Calculated properties

crystal  space group  system  theory  remark  result
hexagonal elemental ruthenium  P6₃/mmc  interstitial sulfur, most stable site, S next to 6 Ru  r2SCAN  -  QTAIM atomic charge q(S) -0.49 e; sulfur atomic volume V from Bader partitioning 10.2 Å3
cubic tantalum(IV) carbide  Fm-3m  S bound to the Ta vacancy, S next to 5 Ta and 6 C, host C displaced off the lattice sites  r2SCAN  -  QTAIM atomic charge q(S) -1.16 e; sulfur atomic volume V from Bader partitioning 16.3 Å3
ZrN  Fm-3m  S trapped at a vacancy of Zr, S next to 1 N  r2SCAN  -  QTAIM atomic charge q(S) -0.21 e; sulfur atomic volume V from Bader partitioning 15.7 Å3
clean NiSi(010) (Pnma setting, b the shortest axis)  -  S atom (bonded to H and C, and to Ni of the surface) of intact adsorbed BuSH, coverage 0.89 per nm²  r2SCAN on r2SCAN+rVV10 geometries  the thin slab distorts; the surface is metastable, as it has a lower form; at best metastable, as a reacted form is lower  net Bader charge of the sulfur atom in the ground state 0.00 e; final-state Bader charge of S, including the core-hole charge -0.14 e; screening electrons gained by the adsorbate with the core hole (Bader count, which overstates charge transfer) 0.58
hydroxylated wurtzite ZnO(10-10), with 3.0 terminal OH, 3.0 bridging OH and 3.0 H2O per nm²  -  S atom (in C2H5S; bonded to C, and to Zn of the surface; accepting 2 H bonds from O) of reacted EtSH (split into C2H5S (on Zn) and H2O (with OH from the slab, with no bond to the surface)), coverage 0.75 per nm²  r2SCAN on r2SCAN+rVV10 geometries  other products may be lower  net Bader charge of the sulfur atom in the ground state -0.55 e; final-state Bader charge of S, including the core-hole charge -0.32 e; screening electrons gained by the adsorbate with the core hole (Bader count, which overstates charge transfer) 0.35
2H-moly disulfide  -  pair made of a sulfur-site vacancy and niobium incorporated on the molybdenum sublattice, 2H polytype, at the measured lattice, charge -1, atom: S with 2 Mo at 2.37 Å and 1 Nb at 2.41 Å, 2.4 Å from the defect  r2SCAN  the vacancy's electrons may be shared out unevenly  net Bader charge on S in the ground state -0.74 e; S Bader charge variation ΔQ with respect to the perfect lattice -0.12 e
amorphous HfO2 with 6.7 OH per nm²  -  S atom (in a molecule with no bond to the surface; bonded to 2 C) of intact adsorbed thiophene, coverage 0.84 per nm²  r2SCAN on r2SCAN+rVV10 geometries  one small patch, and a learned potential made the glass  net Bader charge of the sulfur atom in the ground state 0.21 e; final-state Bader charge of S, including the core-hole charge 0.00 e; screening electrons gained by the adsorbate with the core hole (Bader count, which overstates charge transfer) 0.12
bare β-Si3N4(10-10)  -  S atom (bonded to 2 H, and to Si of the surface) of intact adsorbed H2S, coverage 0.76 per nm²  r2SCAN on r2SCAN+rVV10 geometries  less sure, as electrons probably drifted into a level that the hole pulls down  final-state Bader charge of S, including the core-hole charge -0.13 e; screening electrons gained by the adsorbate with the core hole (Bader count, which overstates charge transfer) 0.29